Computed values

| Compound | System | Functional | Remark | Result |
|---|---|---|---|---|
| amorphous Ga-Zn oxide (Ga:Zn = 1:2) | O atom (neighbours Zn at 1.92 Å (which has 3 O), Zn at 1.98 Å (4 O), Zn at 1.99 Å (4 O), Zn at 2.04 Å (4 O)), defect-free, quenched sample 7 | r2SCAN ΔSCF | not checked against measurements; a learned potential made the glass | XPS chemical shift ΔEb of the O 1s level relative to its mean in the defect-free film 0.34 eV |
| HfO2 (monoclinic, (001) orientation) on SiO2 (amorphous) | O atom (bonded to 4 Hf at 2.09 to 2.26 Å; 2.1 Å from the defect's centre; 5.2 Å into the monoclinic HfO2 from the interface) at interstitial H (charge -1; 4.5 Å into the monoclinic HfO2 from the interface) in a stack | HSE06 ΔSCF | atoms' shifts narrowly missed their lab check; one small model of the interface | O 1s BE shift vs. the mean BE inside defect-free m-HfO2 -0.30 eV |
| amorphous In-Ga-Zn-O (In:Ga:Zn = 2:3:1) | O atom (of a hydroxyl; neighbours In at 2.09 Å (which has 6 O), Ga at 2.15 Å (5 O), In at 2.29 Å (6 O); H at 0.978 Å; 0.98 Å from the defect) at interstitial H (charge +1; as a hydroxyl; nearest metals Ga at 2.5 Å, In at 2.6 Å, Ga at 2.7 Å, In at 2.9 Å and Ga at 2.9 Å) | r2SCAN ΔSCF | a learned potential made the glass; without the cell's charged background, about 0.2 eV higher per unit of positive charge | XPS chemical shift ΔEb of the O 1s level relative to its mean in the defect-free film 1.47 eV |
| amorphous In-Ga-Zn-O (In:Ga:Zn = 3:1:1) | O atom (neighbours Ga at 1.90 Å (which has 5 O), In at 2.01 Å (4 O), In at 2.03 Å (5 O); 2.67 Å from the defect) at an O vacancy (charge 0; the missing O was bonded to 4 In; nearest metals In at 1.9 Å, In at 2.3 Å, In at 2.6 Å, In at 2.6 Å and In at 2.8 Å) | LAK ΔSCF on r2SCAN geometries | not checked against measurements; a learned potential made the glass; it may ionize in a larger cell | XPS chemical shift ΔEb of the O 1s level relative to its mean in the defect-free film -0.16 eV |
| a-HfO2 on a-In2O3 | O atom (bonded to 1 H at 1.01 Å and 3 In at 2.18 to 2.28 Å; bonded to the added H; 3.8 Å into the amorphous In2O3 from the interface) at an In vacancy with added 3 H (charge 0; 3.4 Å into the amorphous In2O3 from the interface) in a stack | HSE06 ΔSCF | atoms' shifts narrowly missed their lab check; one small model of the interface; includes a wider rearrangement of the stack | O 1s CLS vs. the same atom with the defect absent 1.77 eV |
| amorphous gallium zinc oxide with an atomic Ga:Zn ratio of 5:1 | O atom (neighbours Ga at 1.81 Å (which has 4 O), Ga at 1.83 Å (4 O), Zn at 2.08 Å (5 O); 2.68 Å from the defect) at an O vacancy (charge 0; the missing O was bonded to 3 Ga; nearest metals Ga at 1.6 Å, Ga at 1.7 Å, Ga at 2.3 Å, Ga at 3.2 Å and Ga at 3.3 Å) | LAK ΔSCF on r2SCAN geometries | not checked against measurements; a learned potential made the glass; includes a lasting rearrangement of the glass | XPS chemical shift ΔEb of the O 1s level relative to its mean in the defect-free film -0.25 eV |
| amorphous In-Ga-Zn-O (In:Ga:Zn = 2:1:2) | O atom (of a hydroxyl; neighbours Ga at 1.86 Å (which has 4 O), Zn at 2.00 Å (4 O); H at 0.975 Å; 0.97 Å from the defect) at interstitial H (charge +1; as a hydroxyl; nearest metals Ga at 2.4 Å, Zn at 2.4 Å, Ga at 2.9 Å, Zn at 3.0 Å and In at 3.3 Å) | r2SCAN ΔSCF | a learned potential made the glass; without the cell's charged background, about 0.2 eV higher per unit of positive charge | XPS chemical shift ΔEb of the O 1s level relative to its mean in the defect-free film 2.16 eV |
| amorphous indium gallium oxide with an atomic In:Ga ratio of 1:5 | O atom (neighbours Ga at 1.89 Å (which has 4 O), Ga at 1.92 Å (4 O), Ga at 1.94 Å (4 O)), sample 4, generated by quenching, no defect introduced | r2SCAN ΔSCF | not checked against measurements; a learned potential made the glass | XPS chemical shift ΔEb of the O 1s level relative to its mean in the defect-free film 0.95 eV |
| α-cristobalite SiO2(101) with 4.9 single silanols per nm² | O atom (in C3NiO3; bonded to C; one of 3 alike) of the adsorbed product of the step Ni(CO)4 → Ni(CO)3* + CO, coverage 0.61 per nm² | r2SCAN ΔSCF on r2SCAN+rVV10 geometries | not checked against measurements; the product may have lower forms | O 1s core-level shift (CLS) from the line of O bound to C in gas-phase Ni(CO)4 -1.08 eV; initial-state term of ΔEB(O 1s) relative to O attached to C in Ni(CO)4 gas -0.34 eV; core-hole screening part of the O 1s CLS relative to O bonded to C in an isolated Ni(CO)4 molecule -0.74 eV |
| monoclinic HfO2 | calcium-sulfur pair (Ca_Hf–S_O), charge +2, on the O site with 3 Hf at 2.04 to 2.14 Å, atom: O with 1 S at 1.65 Å, 2 Hf at 2.09 to 2.48 Å and 1 Ca at 2.32 Å, 1.6 Å from the defect | HSE06 ΔSCF on r2SCAN geometries | such values missed their lab check | O 1s BE shift referenced to the same crystallographic site in the pristine host 2.54 eV; ΔEB(O 1s) relative to the perfect-crystal O site average 2.28 eV |
| amorphous In-Ga-Zn-O (In:Ga:Zn = 1:4:1) | O atom (neighbours Ga at 1.84 Å (which has 4 O), Ga at 1.86 Å (4 O), Ga at 2.05 Å (5 O), In at 2.50 Å (7 O)), sample 5, generated by quenching, no defect introduced | LAK ΔSCF on r2SCAN geometries | not checked against measurements; a learned potential made the glass | XPS chemical shift ΔEb of the O 1s level relative to its mean in the defect-free film 0.56 eV |
| amorphous HfO2 layer between (001)-oriented TaN electrodes with an additional 4.8 oxygen atoms per square nanometre | O atom (bonded to 1 Ta at 1.99 Å and 2 Hf at 2.11 to 2.34 Å; 2.6 Å from the defect's centre; 1.9 Å into the amorphous HfO2 from the electrode's outer plane) at O on N's site (0.9 Å outside the electrode's outer plane) in a stack | PBEsol ΔSCF on r2SCAN geometries | atoms' shifts narrowly missed their lab check; one small model of the interface; the stack has a lower, rebuilt form | O 1s CLS vs. the same atom with the defect absent -0.13 eV; initial-state term of ΔEB(O 1s) relative to the same atom in the defect-free model -0.29 eV; O 1s chemical shift due to final-state effects, relative to the same atom in the defect-free system 0.16 eV |